At the DFT (PBE) level, Al3NSb2 (P3m1) shows a volume of 23.0 Å³ per atom.

According to DFT (PBE), TbCrMn$_{11}$ (Imm2) has a volume of 12.4 Å³ per atom.

According to WC, gadolinium oxide (P$\bar{4}$m2) has a largest spin moment on one atom of 6.874 μB.

At the DFT (PBEsol) level, Fe$_2$Pt$_3$PdNi$_2$ (Pmm2) shows a formation energy of -0.14 eV per atom.

According to DFT (LDA), mercury telluride (P6$_3$/mmc) has a lattice constant a of 4.836 Å, a lattice constant c of 6.435 Å, a density of 8.363 g/cm³ and a mean distance to the nearest neighbour of 2.792 Å. Experiment gives HgTe (F-43m) a density of 8.079 g/cm³ (single crystal, 290 K).

According to MACE-MPA-0 (machine-learned potential), SrMn$_2$O$_4$ (C2/c) has a lowest optical phonon at the zone centre (negative if imaginary) of -71.45 cm⁻¹.

At the AM05 level, MgZnO2 (P3m1) (-1.2% biaxial strain in the (0001) plane) shows a mean electron effective mass of 0.27 electron masses.

At the DFT (PBEsol) level, Al$_4$As$_3$ (R$\bar{3}$m) (on the lattice of Sn4As3) shows a mean distance to the nearest neighbour of 2.706 Å and a mean distance from the Al site to its first shell of neighbours of 2.790 Å.

According to DFT (r2SCAN), Sr$_3$GeSe (P3m1) (remark: doubtful) has a hole mass (harmonic mean over directions) of 0.600 m_e.

At the DFT (LDA) level, ordered AlAs$_{0.5}$Sb$_{0.5}$ (R3m) (remark: without LO-TO splitting) shows a highest zone-center phonon frequency of 362 cm⁻¹.

At the DFT (PBE) level, a sheet of CdH$_2$O$_2$ shows an electron affinity of 2.24 eV.

At the DFT (PBE) level, MnFeNi (P3m1) (-2.25% uniaxial strain along [0001]) shows a volume of 10.5 Å³ per atom.